Simulation summary

When Ni2AgSn [Ama2] is calculated with PET-OMat-S (machine-learned potential) (remark: without LO-TO splitting), the top optical phonon is 215 cm⁻¹.
When ScHfZn2 [#225] is calculated with PET-OMAD-S (machine-learned potential) (remark: without LO-TO splitting), the top optical phonon is 231 cm⁻¹.
We ran MACE-MPA-0 (machine-learned potential) on Hf5Zn3 [#123] (remark: without LO-TO splitting) and found that its top optical phonon is 155 cm⁻¹.
We ran EAM (force field) on CoNiCu [#129] (remark: without LO-TO splitting) and found that its top optical phonon is 308 cm⁻¹.
When MoCo2 [#194] is calculated with DFT (r2SCAN) (remark: without LO-TO splitting), the top optical phonon is 411 cm⁻¹.
When HfTi2SiC4 [#156] is calculated with DFT-PBEsol (remark: without LO-TO splitting), the top optical phonon is 804 cm⁻¹.
We ran DFT-PBEsol on MgPb3S2Se2 [#160] (remark: without LO-TO splitting) and found that its top optical phonon is 259 cm⁻¹.
We ran rVV10 on InGeTe3 [R-3] (remark: without LO-TO splitting) and found that its top optical phonon is 256 cm⁻¹.
When CaPdNiP2 [I-4m2] is calculated with DFT-PBEsol (remark: without LO-TO splitting), the top optical phonon is 415 cm⁻¹.
When Ag8Sn [#139] is calculated with PET-OMat-S (machine-learned potential) (remark: without LO-TO splitting), the top optical phonon is 134 cm⁻¹.
When MgCd4S2Te3 [#160] is calculated with DFT-PBEsol (remark: without LO-TO splitting), the top optical phonon is 359 cm⁻¹.
We ran DFT-PBEsol on WRu12 [#204] (remark: without LO-TO splitting) and found that its top optical phonon is 251 cm⁻¹.
When WAs2 [Cmc21] is calculated with PET-OMat-S (machine-learned potential) (remark: without LO-TO splitting), the top optical phonon is 279 cm⁻¹.
We ran DFT-PBEsol on La2RhPdGe4 [#38] (remark: without LO-TO splitting) and found that its top optical phonon is 248 cm⁻¹.
We ran BLYP on Hf2RuRh [P4/mmm] (remark: without LO-TO splitting) and found that its top optical phonon is 174 cm⁻¹.
When CaCu2GeSe4 [#121] is calculated with PET-MAD-S 1.6 (machine-learned potential) (remark: without LO-TO splitting), the top optical phonon is 265 cm⁻¹.
When Co4CuGa5 [#123] is calculated with DFT-PBEsol (remark: without LO-TO splitting), the top optical phonon is 256 cm⁻¹.
We ran DFT-PBEsol on CsZnI3 [#12] (remark: without LO-TO splitting) and found that its top optical phonon is 200 cm⁻¹.
When Ni3Cu2Ga [#164] is calculated with PET-OMat-S (machine-learned potential) (remark: without LO-TO splitting), the top optical phonon is 257 cm⁻¹.
We ran SevenNet-l3i5 (machine-learned potential) on Ga4AlP4Sb [#8] (remark: without LO-TO splitting) and found that its top optical phonon is 402 cm⁻¹.
We ran DFT-PBEsol on Zr5Ni2 [#15] (remark: without LO-TO splitting) and found that its top optical phonon is 236 cm⁻¹.
When RaAs2O6 [P-31m] is calculated with PET-MAD-S 1.6 (machine-learned potential) (remark: without LO-TO splitting), the top optical phonon is 712 cm⁻¹.
When SrCo4Ge6 [#121] is calculated with SevenNet-0 (machine-learned potential) (remark: without LO-TO splitting), the top optical phonon is 305 cm⁻¹.
We ran DFT-PBEsol on PbVAsO6 [#149] (remark: without LO-TO splitting) and found that its top optical phonon is 703 cm⁻¹.
We ran DFT-PBEsol on InGaTe [P3m1] (remark: without LO-TO splitting) and found that its top optical phonon is 138 cm⁻¹.
We ran SevenNet-l3i5 (machine-learned potential) on MgZr4Zn [#123] (remark: without LO-TO splitting) and found that its top optical phonon is 215 cm⁻¹.
We ran PET-OMAD-S (machine-learned potential) on potassium tin tribromide [#63] (remark: without LO-TO splitting) and found that its top optical phonon is 143 cm⁻¹.
When TaFe4Al3 [P4/mmm] is calculated with PET-OMat-S (machine-learned potential) (remark: without LO-TO splitting), the top optical phonon is 355 cm⁻¹.
When In2GaPSb2 [#119] is calculated with PET-MAD-S 1.6 (machine-learned potential) (remark: without LO-TO splitting), the top optical phonon is 287 cm⁻¹.
When TaPdZn2 [#123] is calculated with DFT-PBEsol (remark: without LO-TO splitting), the top optical phonon is 222 cm⁻¹.
We ran EAM (force field) on Pd2Au8Ag [#12] (remark: without LO-TO splitting) and found that its top optical phonon is 147 cm⁻¹.
We ran DFT-PBEsol on NaGeBiTe3 [#156] (remark: without LO-TO splitting) and found that its top optical phonon is 163 cm⁻¹.